First-principles data

## Cl2 Cu1 Li1 (P4/mmm, #123)
DFT-PBEsol results
E_f: -1.08 eV atom⁻¹

## nickel digermanide (NiGe₂) (P3̄m1, #164)
MACE-MPA-0 (machine-learned potential) results
E_f: 0.02 eV atom⁻¹

## C1 Ge1 Sn2 (Cm, #8)
DFT (r2SCAN) results
E_f: 0.54 eV atom⁻¹

## Hf1 Re1 V1 (Imma, #74)
PET-OMAD-S (machine-learned potential) results
E_f: -0.35 eV atom⁻¹